{"compound": "(Ca, Ta)-codoped GaN in the rocksalt structure (33.3% and 16.7% of cation sites, respectively)", "system": "stress-free, one quasi-random Ga24Ca16Ta8N48 cell", "method": "HSE06 on r2SCAN+rVV10 geometries", "remark": "the same calculation in r2SCAN+rVV10 missed its lab check", "energy above the wurtzite phase [meV per formula unit]": 148.7}
{"compound": "zinc blende AlN with Ca on 25% of the cation sites and Hf on 25% of the cation sites", "system": "stress-free, one quasi-random Al24Ca12Hf12N48 cell", "method": "r2SCAN", "remark": "not checked against measurements", "energy above the wurtzite phase [meV per formula unit]": 141.5}
{"compound": "zinc-blende-type Al0.75Sc0.25N alloyed with Ga at a cation fraction of 16.7%", "system": "stress-free, one quasi-random Al28Sc12Ga8N48 cell", "method": "r2SCAN+rVV10", "remark": "not checked against measurements", "energy above the wurtzite phase [meV per formula unit]": 89.8}
{"compound": "zinc blende AlN with B on 25% of the cation sites", "system": "stress-free, one quasi-random Al36B12N48 cell", "method": "HSE06 on r2SCAN+rVV10 geometries", "remark": "not checked against measurements", "energy above the wurtzite phase [meV per formula unit]": 20.2}